Simulation summary

Calculations on O-site vacancy in 1:1 In:Ga amorphous oxide (cation atomic ratio) (180-atom supercell, sample 6) with HSE06 + transition-state theory with r2SCAN prefactors (remark: a learned potential made the glass; not checked against measurements) yield an activation energy E_a for diffusion of the defect with charge +2 between 100 and 400 °C of 1.44 eV and a log10 D_0 (cm²/s), q = +2, 100–400 °C of -0.1.
Calculations on O-site vacancy in 2:1 In:Zn amorphous oxide (cation atomic ratio) (168-atom supercell, sample 7) with HSE06 (relaxed in HSE06) + transition-state theory with r2SCAN prefactors (remark: a learned potential made the glass; not checked against measurements; corrected for the glass's own relaxation) yield an activation energy E_a for diffusion of the defect with charge +2 between 100 and 400 °C of 1.24 eV and a log10 D_0 (cm²/s), q = +2, 100–400 °C of -1.5.
With HISS + transition-state theory with r2SCAN prefactors, we obtain for vacant O site in low-density amorphous InGaZnO₄ (mass density 4.75 g/cm³) (168-atom supercell, sample 5) (remark: a learned potential made the glass; not checked against measurements; the highest saddle's energy is only estimated; corrected for the glass's own relaxation) an activation energy E_a for diffusion of the defect with charge +2 between 100 and 400 °C of 1.57 eV and a log10 D_0 (cm²/s), q = +2, 100–400 °C of -1.3.
With HSE06 + transition-state theory with r2SCAN prefactors, we obtain for H_i defect in amorphous In-Ga-Zn oxide, cation ratio In:Ga:Zn = 3:1:2 (168-atom supercell, sample 4) (remark: a learned potential made the glass; the activation energy is too high, to judge by measurements) an activation energy E_a for diffusion of the defect with charge +1 between 100 and 400 °C of 1.20 eV and a log10 D_0 (cm²/s), q = +1, 100–400 °C of -1.0.
Calculations on hydrogen interstitial defect in a-Ga-Zn-O, Ga/Zn = 1/5 (150-atom supercell, sample 7) with HSE06 + transition-state theory with r2SCAN prefactors (remark: a learned potential made the glass; the activation energy is too high, to judge by measurements) yield an activation energy E_a for diffusion of the defect with charge +1 between 100 and 400 °C of 1.35 eV and a log10 D_0 (cm²/s), q = +1, 100–400 °C of -1.0.
With r2SCAN + transition-state theory, we obtain for O-site vacancy in 2:1 Ga:Zn amorphous oxide (cation atomic ratio) (168-atom supercell, sample 6) (remark: a learned potential made the glass; not checked against measurements) an activation energy E_a for diffusion of the defect with charge +2 between 100 and 400 °C of 1.02 eV and a log10 D_0 (cm²/s), q = +2, 100–400 °C of -2.0.
With HISS + transition-state theory with r2SCAN prefactors, we obtain for amorphous In₂O₃ containing an H_i defect (180-atom supercell, sample 5) (remark: a learned potential made the glass; the activation energy is too high, to judge by measurements) an activation energy E_a for diffusion of the defect with charge +1 between 100 and 400 °C of 1.45 eV and a log10 D_0 (cm²/s), q = +1, 100–400 °C of -0.8.
With HSE06 + transition-state theory with r2SCAN prefactors, we obtain for hydrogen interstitial defect in a-In-Ga-O, In/Ga = 1/5 (180-atom supercell, sample 6) (remark: a learned potential made the glass; the activation energy is too high, to judge by measurements) an activation energy E_a for diffusion of the defect with charge +1 between 100 and 400 °C of 1.53 eV and a log10 D_0 (cm²/s), q = +1, 100–400 °C of -1.5.
Calculations on oxygen vacancy in amorphous In–Ga–Zn–O (In:Ga:Zn = 1:3:2) (168-atom supercell, sample 1) with DD-PBE0 + transition-state theory with r2SCAN prefactors (remark: a learned potential made the glass; not checked against measurements; corrected for the glass's own relaxation) yield an activation energy E_a for diffusion of the defect with charge +2 between 100 and 400 °C of 1.67 eV and a log10 D_0 (cm²/s), q = +2, 100–400 °C of -1.5.
Calculations on oxygen vacancy in amorphous In–Ga–Zn–O (In:Ga:Zn = 1:2:1) (171-atom supercell, sample 6) with r2SCAN + transition-state theory (remark: a learned potential made the glass; not checked against measurements) yield an activation energy E_a for diffusion of the defect with charge +2 between 100 and 400 °C of 1.31 eV and a log10 D_0 (cm²/s), q = +2, 100–400 °C of -1.9.
Calculations on O-site vacancy in 1:2 Ga:Zn amorphous oxide (cation atomic ratio) (156-atom supercell, sample 6) with HISS + transition-state theory with r2SCAN prefactors (remark: a learned potential made the glass; not checked against measurements) yield an activation energy E_a for diffusion of the defect with charge +2 between 100 and 400 °C of 1.10 eV and a log10 D_0 (cm²/s), q = +2, 100–400 °C of -1.8.
Calculations on an O vacancy in amorphous In-Ga-Zn oxide (In:Ga:Zn = 3:1:1) (168-atom sample no. 2) with DD-PBE0 + transition-state theory with r2SCAN prefactors (remark: a learned potential made the glass; not checked against measurements) yield an activation energy E_a for diffusion of the defect with charge +2 between 100 and 400 °C of 1.63 eV and a log10 D_0 (cm²/s), q = +2, 100–400 °C of -1.5.